Simulation summary

With r2SCAN+SOC, we obtain for Au₃BiSbSn (Cmcm) (remark: doubtful: it includes the strain energy of another functional's geometry) a mixing energy relative to Au₃SnSb₂ and Au₃SnBi₂ in the I4/mmm structure of 3.922 meV per atom.